Computed values

With r2SCAN+rVV10, we obtain for initially bare Ag(111), after adsorbing 13.9 Cl per nm² (0.86 nm² cell) (remark: a rebuilt layer, which a real surface needn't reach; from a provisional projection) a mean Cl-Ag ICOHP for added chlorine bonded to 3 Ag of -1.18 eV and a mean ICOBI per Cl–Ag bond, added Cl with 3 Ag neighbors of 0.21.